amorphous Si₃N₄ surface with 4.3 NH₂ nm⁻² and 4.3 NH nm⁻², reaction N-H* + Ru(tmm)(CO)3 → N-Ru(CO)3(tmm·H)* (Ru(tmm)(CO)3 = tricarbonyl(trimethylenemethane)ruthenium) at a full inhibitor layer of 1,2,4-triazole (bound by triazole + NH2* → C2H2N3* + NH3; 3.4 per nm²), less one molecule per cell,, simulation cell cross-section 1.16 nm²
functional: HSE06-D3(BJ)//r2SCAN+rVV10
remark: not checked against measurements; its edge-sharing tetrahedra may be unusually reactive; one patch of a glass that a learned potential made; the slab has a lower form
transition-state energy referenced to the reactants at infinite separation: 1.15 eV
activation barrier relative to the adsorbed state: 1.95 eV
ΔE_TS, inhibited minus uninhibited surface, each at its best site: 0.80 eV
adsorbed-product state energy with respect to the isolated reactants: 0.35 eV